With HSE06, we obtain for Sr2Li2HfSe5 in C2/m a formation enthalpy of -1.76 eV/atom. Calculations on BaTaRuAs2 in I-4m2 with SevenNet-0 (machine-learned potential) yield a formation enthalpy of -0.73 eV/atom. With vdW-DF3-opt2, we obtain for Au4ZnGe2 in P4/mmm (remark: doubtful: it includes the strain energy of another functional's geometry) a formation enthalpy of 0.02 eV/atom. With r²SCAN+SOC, we obtain for AlSnCu in Ima2 a formation enthalpy of 0.06 eV/atom.